Task: estimate the PBEsol result for tetragonal Mn2ZrGe2 (I4/mmm, No. 139).
Answer: bulk modulus 160 GPa

Task: estimate the LDA result for the monoclinic RbKN4 (010) surface (C2/m, No. 12) (thickness t = 4.4 Å).
Answer: density of states within about 0.2 eV of the Fermi level 0.816 states/eV per atom

Task: estimate the LDA result for Ba2TaNbO6 (Fm-3m).
Answer: reflectance at 589 nm 5.341 %, refractive index at 589 nm 0.986, extinction coefficient at 589 nm 0.471, refractive index at 193 nm 1.789 and extinction coefficient at 193 nm 1.467

Task: estimate the HSE12 result for a (11-20)-cut slab of Ga4N3P (roughly 8 angstroms thick, using the ordered phase's crystallographic axes, outermost phosphorus atoms replaced by antimony).
Answer: ionization potential 5.21 eV

Q: What does PBEsol give for orthorhombic YTaN2 (Pnma, No. 62)?
A: The lowest optical phonon at the zone centre (negative if imaginary) is 104.2 cm⁻¹.

Task: estimate the HSE06 result for the monoclinic Au5Ag2 (001) surface (C2/c, No. 15) (thickness t = 7.5 Å).
Answer: work function 4.59 eV

Task: estimate the r²SCAN result for monoclinic BaAgAsTe3 (P2_1/m, No. 11).
Answer: volume 31.6 Å³ per atom

Q: What does PBEsol give for trigonal CdTiTeO6 (P312, No. 149)?
A: The lowest optical phonon at the zone centre (negative if imaginary) is 78.82 cm⁻¹.

Q: What does r²SCAN give for the NaCl-type RaO (110) surface (thickness t = 4.0 Å)?
A: The surface energy is 0.47 J/m².

Task: estimate the PBEsol result for monoclinic Sc2Ag2Ti2Se7S (Cm, No. 8).
Answer: energy of mixing from ScAgTiS4 and ScAgTiSe4 in the Imma structure 3.352 meV/atom

Q: What does PBEsol give for the (100) surface of UPS (P4/nmm) (9.3 Å film)?
A: The density of states within about 0.2 eV of the Fermi level is 1.788 states/eV per atom, the spin polarisation near the Fermi level is 78.40 % and the largest spin moment on one atom is 1.922 μB.

Q: What does HSE06 give for tetragonal ScFe4Si2 (P4_2/mnm, No. 136)?
A: The density of states within about 0.4 eV of the Fermi level is 0.395 states/eV per atom, the spin polarisation near the Fermi level is -18.72 % and the largest spin moment on one atom is 2.732 μB.